Computed values

Q: What does rev-vdW-DF2 with spin-orbit coupling give for a parallel bilayer of WS2 on MoS2 in AbA CaC stacking (sites lettered from the bottom, anions in capitals, strained to a common lattice, doped by two symmetric gates, carriers at 300 K, atoms held fixed) (remark: not checked against measurements; rough if the carriers fill a light pocket)?
A: The Fermi level minus the valence band maximum with 3×10¹³ holes per cm² is -69 meV, the Fermi level minus the valence band maximum with 1×10¹³ holes per cm² is -9 meV, the Fermi level minus the valence band maximum with 0.3×10¹³ holes per cm² is 31 meV, the Fermi level minus the conduction band minimum with 0.3×10¹³ electrons per cm² is -53 meV, the Fermi level minus the conduction band minimum with 1×10¹³ electrons per cm² is -27 meV and the Fermi level minus the conduction band minimum with 3×10¹³ electrons per cm² is 8 meV.

Q: What does rev-vdW-DF2 give for the AbA BcB AbA BcB polytype of 4-layer MoS2 (stacking written from the bottom layer up, anion sites capitalized, field-effect doping with two symmetric gates, 300 K electronic temperature, no relaxation upon doping) (remark: not checked against measurements; rough if the carriers fill a light pocket)?
A: The Fermi level minus the valence band maximum with 3×10¹³ holes per cm² is -83 meV, the Fermi level minus the valence band maximum with 1×10¹³ holes per cm² is -19 meV, the Fermi level minus the valence band maximum with 0.3×10¹³ holes per cm² is 23 meV, the Fermi level minus the conduction band minimum with 0.3×10¹³ electrons per cm² is -75 meV, the Fermi level minus the conduction band minimum with 1×10¹³ electrons per cm² is -42 meV and the Fermi level minus the conduction band minimum with 3×10¹³ electrons per cm² is -11 meV.